Crystal	Symmetry	System	lab value	Method	Remark	Result
TiCo2P2	P-3m1	Fe_Co, 16.7% Fe	-	LDA	-	N(E) within ~0.4 eV of EF 0.783 states/eV per atom
Mo4Cr3	I4/mmm	Sb_Cr (8-fold site), 1 in 15	-	rMS-RPBEl	doubtful: it includes the strain energy of another functional's geometry	ΔE_sub 0.94 eV
Na5Co2S4Br	I4mm	V_Na^{×} (14-fold site), 36-atom cell	-	HISS	-	theoretical largest energy gap near the Fermi level 2.855 eV; theoretical HOMO-LUMO gap 0.338 eV; total magnetic moment per cell 1 Bohr magnetons; largest local magnetic moment (spin contribution) 2.485 Bohr magnetons
Mg3TiNi4	P4/mmm	-	-	BEEF-vdW	-	N(E) within ~0.2 eV of EF 0.679 states/eV per atom
Co2Ga2Sn	P-3m1	-	-	LDA	-	N(E) within ~0.4 eV of EF 0.691 states/eV per atom
MnPd6In	P4/mmm	-	-	r2SCAN	-	N(E) within ~0.4 eV of EF 0.736 states/eV per atom; spin polarization near the Fermi level -8.38 %; largest local magnetic moment (spin contribution) 4.231 Bohr magnetons
Ca2Nb2SnGe	Cmcm	-	-	HSE06	-	N(E) within ~0.4 eV of EF 0.507 states/eV per atom
Sn4PtS9Se	P3m1	Sn_S^{×} (site 5 of 9), 45-atom cell	-	optPBE-vdW	-	theoretical HOMO-LUMO gap 0.058 eV
Co3Ni2AgAl15	Cm	-	-	SOGGA11	doubtful: it includes the strain energy of another functional's geometry	ΔE_mix vs. R3m CoNiAl5 and R3m CoAgAl5 7.199 meV per atom
AuBi	P63/mmc	(10-10) surface, 15.9 Å film	-	r2SCAN	-	work function φ 3.99 eV
Mg2VI6	C2/m	free-standing 2D crystal, 1 layer	-	HSE12	-	E_vac − E_VBM 6.85 eV
LaRhGe2	Cmcm	-	-	HSE06	-	N(E) within ~0.2 eV of EF 0.393 states/eV per atom
Mn2Fe9Co	P-6m2	Ru_Fe (site 1 of 5), 3.7% Ru	-	PBEsol	not the ground state	N(E) within ~0.4 eV of EF 1.288 states/eV per atom; spin polarization near the Fermi level 3.70 %; total magnetic moment per cell 4.362 Bohr magnetons; largest local magnetic moment (spin contribution) 0.958 Bohr magnetons
Ba3Ga2Si2	C2/m	In_Si, 1 in 10	-	PBEsol	doubtful: it relaxed to a cell whose proportions differ from the given one's by over 8%	ΔE_sub 0.40 eV
LaCuO3	P2_1/c	-	-	SevenNet-0 (machine-learned potential)	-	modulus of rigidity (Hill average) 24.59 GPa; modulus of elasticity (Hill average) 61.89 GPa; VRH Poisson's ratio 0.258; isotropic aggregate VP 3.732 km s⁻¹; vt (polycrystal) 2.131 km s⁻¹; elastic Debye temperature θD 283.6 K
PbCl2-type CaF2	-	Ba_Ca, 12.5% Ba	undoped CaF2 (Fm-3m): band gap 12.0 eV (approximate value)	HISS	-	theoretical largest energy gap near the Fermi level 10.71 eV; theoretical HOMO-LUMO gap 10.71 eV
9R Li(0001) slab	R-3m	22.3 Å film	-	BLYP	-	N(E) within ~0.2 eV of EF 0.513 states/eV per atom
MgAl2GeO6	C2/c	(001) surface, 10.0 Å film	-	PBEsol	-	average nearest-neighbor distance 1.803 Å; vertical distance between the film's topmost and bottommost nuclei 9.153 Å; shortest nearest-neighbor distance 1.743 Å
Sr2MgRhO6	R-3	Na substituting for Sr, 1 in 6	-	MS0	not the ground state; doubtful: it includes the strain energy of another functional's geometry	ΔE_sub 3.64 eV
Y2Pd6P3	P31m	Ta substituting for Y, 1 in 6	-	TM	doubtful: it includes the strain energy of another functional's geometry	ΔE_sub 3.59 eV
Nb12SeS3	Fm-3	-	-	GFN1-xTB (tight binding)	-	N(E) within ~0.4 eV of EF 2.432 states/eV per atom
Hf2TaC2N	P3m1	N_C^{×} (next to 3 Hf and 3 Ta), 54-atom cell	-	r2SCAN	-	average outward breathing displacement of the defect's nearest neighbours 0.052 Å; largest displacement magnitude among host-lattice atoms 0.092 Å
CaYPd5Ge2	P4/mmm	-	-	PBEsol	-	N(E) within ~0.4 eV of EF 0.479 states/eV per atom
Ti5GeSi2	Ama2	-	-	r2SCAN	-	N(E) within ~0.4 eV of EF 0.645 states/eV per atom